Calculated properties

formula, space group, system, theory, remark, result
tetragonal Ge5Si, #119, "(100) facet, 8.1 Å film, hydrogen-capped", DFT-PBE, -, conduction band minimum below the vacuum level 3.49 eV
trigonal GaSc2N3, #164, "Cd_{Ga}, 1 in 4", SevenNet-0+D3(BJ) (machine-learned potential), -, substitutional energy 2.25 eV
orthorhombic Al2Sc3N5, #71, "(010) facet, 6.6 Å film", DFT-PBE, -, E_surf 1.03 J/m^2
cubic SnCuLi2, #216, "Ni_{Cu}, 12.5% Ni", DFT-PBEsol, -, D(E) averaged from about 0.4 eV below to about 0.4 eV above EF 0.282 states/eV per atom
monoclinic Bi2Sb2SeSTe4, #8, -, DFT-PBE, doubtful: it includes the strain energy of another functional's geometry, mixing energy relative to BiSbSeTe2 and BiSbSTe2 in the Cm structure -0.622 meV/atom
rhombohedral AlTiO3, #161, -, SevenNet-0 (machine-learned potential), -, Hill shear modulus 75.79 GPa; VRH Young's modulus 201.2 GPa; highest Γ-point phonon frequency of the simulation cell 613.7 1/cm; mixing energy relative to Al2O3 and Ti2O3 in the R-3c structure 118.2 meV/atom
TiAl3-type Pt3V, -, "(100) facet, 3.8 Å film", DFT-PBE, -, E_surf 2.31 J/m^2
orthorhombic Pb3S2Se, #71, -, DFT-PBEsol, -, θD from the mean sound velocity 220.9 K